## bond cleavage in MoNI3* yielding MoNI2* and I* on the Mo/N-terminated (001) facet of β-phase Mo2N
rev-vdW-DF2 results
remark: this method missed its lab check; the program warned about an electronic state
activation barrier from the adsorbed reactant: 0.04 eV

## the reaction H2* → 2 H* on Ru(0001) precovered with 1.9 PhEt per nm², 1.59 nm² cell, PhEt: ethylbenzene
optB88-vdW//rev-vdW-DF2 results
remark: the same calculation in rev-vdW-DF2 missed its lab check on clean surfaces' barriers; an adsorbed state may be short-lived
activation barrier from the adsorbed reactant: 0.09 eV

## elementary step CH3C(CH)O* + * → CH3C(C)O* + H* on Cu(111)
rev-vdW-DF2 results
remark: this method missed its lab check
activation barrier from the adsorbed reactant: 1.45 eV

## CoH(PF2)(ads) → Co(PF2)(ads) + H(ads) on CoAl(110) with mixed Al/Co termination
r2SCAN+rVV10//rev-vdW-DF2 results
remark: the same calculation in rev-vdW-DF2 missed its lab check; the energy of spin polarization is rev-vdW-DF2's; may be too high, as its change with spin is borrowed; the slab's lower magnetic state isn't used
activation barrier from the adsorbed reactant: 0.10 eV

## reaction SiH2OC(CH3)(CHC(CH3)(O))* → SiHOC(CH3)(CHC(CH3)(O))* + H* on Ni/Si-terminated NiSi(010) (axes b < a < c)
rev-vdW-DF2 results
remark: this method missed its lab check
activation barrier from the adsorbed reactant: 0.11 eV

## surface reaction Al(C2H5)3(a) → Al(C2H5)2(a) + C2H5(a) on Al-terminated θ-CuAl2(001) in the presence of preadsorbed Cu (21.9 atoms nm⁻²), 1.46 nm² cell
rev-vdW-DF2 results
remark: this method missed its lab check on clean surfaces' barriers; the surface itself rearranges; the layer rearranges into a lower form than its reference; an adsorbed state may be short-lived; the layer has a lower arrangement that the search missed; counts from the reactant's rearranged layer; the layer is metastable
activation barrier from the adsorbed reactant: 0.35 eV

## reaction Al(CH3)3* → Al(CH3)2* + CH3* on Al/Ni-terminated NiAl(110) precovered with 1.2 iPr-amd per nm², 1.64 nm² cell, iPr-amd: N,N'-diisopropylacetamidinate
optB88-vdW//rev-vdW-DF2 results
remark: the same calculation in rev-vdW-DF2 missed its lab check on clean surfaces' barriers; the saddle has no imaginary mode on a rigid slab
activation barrier from the adsorbed reactant: 0.31 eV
energy of the transition state relative to the gas-phase reactant: -0.30 eV

## BH* → B* + H* on F-precovered Ir(211) (14.6 F/nm²), 1.09 nm² cell
optB88-vdW//rev-vdW-DF2 results
remark: the same calculation in rev-vdW-DF2 missed its lab check on clean surfaces' barriers; the layer rearranges into a higher form than its reference, and a lower one may exist; the layer has a lower arrangement that the search missed; the layer rearranges into a lower form than its reference; the top lies below the separated reactants or products
activation barrier from the adsorbed reactant: 0.75 eV